First-principles data

When hexagonal MoN(101̄0) on tetragonal SrNb₄O₆(001) is calculated with r2SCAN+rVV10, the ideal work of separation (W_sep) is 1.68 J/m^2, the minimum interfacial distance is 2.05 Å and the contact potential difference Φ(film) − Φ(substrate) is 1.19 eV.

We ran r2SCAN+rVV10 on hexagonal PtSb(101̄0) on orthorhombic PdSi(011) and found that its ideal work of separation (W_sep) is 1.88 J/m^2, its minimum interfacial distance is 2.35 Å and its contact potential difference Φ(film) − Φ(substrate) is -0.17 eV.